HSE06 run on MgO, nitrogen–boron defect pair (N_O–B_Mg), in its lowest form at each charge (remark: not checked against measurements) finished: transition level above the valence band top at a hydrostatic volume change of -1.5% (0/-2) = 6.320 eV, transition level above the valence band top at a hydrostatic volume change of +1.5% (0/-2) = 6.126 eV, transition level above the valence band top at -2% biaxial strain in the (001) plane in the most favourable orientation (0/-2) = 6.312 eV, transition level above the valence band top at +2% biaxial strain in the (001) plane in the most favourable orientation (0/-2) = 5.950 eV, transition level above the valence band top at -1% strain under uniaxial stress along [110] in the most favourable orientation (0/-2) = 6.236 eV, transition level above the valence band top at +1% strain under uniaxial stress along [110] in the most favourable orientation (0/-2) = 6.125 eV
harmonic transition-state theory on rev-vdW-DF2 run on surface reaction cyclo[C(CH2CH3)(SiH)CHCHCHCH](ads) → cyclo[C(CH2CH3)(Si)CHCHCHCH](ads) + H(ads) on NiSi(111) with mixed Ni/Si termination (remark: this method missed its lab check on barriers) finished: log10 of the backward rate constant in s⁻¹ (300 °C, per site at unit coverages) = 4.1